Calculated properties

With r2SCAN+rVV10, we obtain for the band of the C-H stretch of CH3 bonded to N (the 3rd highest in wavenumber of 3 such; 2 modes per cell) at the reacting site after the step N-H* + Hf(NEtMe)4 → N-Hf(NEtMe)3* + HNEtMe on AlN(10-10) with all Al on-top sites singly occupied by NH2 and all N on-top sites by H (cell area 0.9 nm²) (remark: noisy force constants; the product may have lower forms) a Cartesian force constant between the bond's two atoms (along the bond) of 25.7 eV/Å².